Computed values

[mBEEF] V2Te (P4/nmm), S_Te center, 1 in 8: average DOS within approximately ±0.4 eV of the Fermi level = 0.799 states/eV per atom